Crystal	Case	Method	Remark	Result
α-cristobalite SiO₂(101) slab with 4.9 single Si–OH groups per square nanometer of surface	reaction O-TaCl4* + H → O-TaCl3* + HCl (ligand's removal by a hydrogen atom; following O-H* + TaCl5 → O-TaCl4* + HCl; the grafted Ta is bonded to one O and one OH of the surface), simulation box cross-sectional area: 1.63 nm2	rev-vdW-DF2//r²SCAN+rVV10	not checked against measurements	energy barrier relative to the adsorbed reactants 0.02 eV; TS energy relative to isolated reactants -0.05 eV; ΔE‡_rev (adsorbed products → TS) 0.74 eV; effective activation barrier E_eff (maximum height of any state above any preceding state, desorption included) 0.06 eV
Si(110) surface with its remaining dangling bonds terminated by H	reaction GeCl2(g) → GeCl2* (addition to dangling bonds; the Ge atom bridges the two sites) at two bonded surface atoms (bare Si and bare Si), slab model with a 1.25 nm² lateral cell	HSE06-D3(BJ)//r²SCAN+rVV10 with a ωB97M-V cluster correction	r2SCAN+rVV10 missed its lab check on barriers; a barrierless path may exist; a lower path may exist	activation barrier relative to the adsorbed state 0.08 eV; E_TS relative to separated reactants -0.70 eV; activation energy of the reverse reaction 0.56 eV
adsorbate-free Si(001)-(2×1)	reaction 2 Sb (top layer) → Sb2(g) + a dimer vacancy (desorption of a group V dimer) at the two atoms of one dimer (bare Sb and bare Sb), slab model with a 2.36 nm² lateral cell	r²SCAN+rVV10	not checked against measurements; a spin crossing wasn't calculated; its electronic state is in doubt; no saddle was found	energy barrier 5.68 eV
(0001) face of beta-Si₃N₄ carrying 6.0 NH₂ and 6.0 NH groups per square nanometer	etch step (*N)2(*NH)SnF + H2O(g) → (*N)2SnF(OH)···*NH2 (H2O adding across the Sn-N back bond (to *NH); Sn in place of the reacting Si atom), simulation box with 1.50 nm² in-plane area	r²SCAN+rVV10	this method missed its lab check on barriers	activation barrier relative to the adsorbed reactants 0.57 eV; TS energy relative to isolated reactants 0.00 eV; reverse barrier height 0.94 eV; effective barrier (largest energy rise from an earlier to a later state along the pathway) 0.57 eV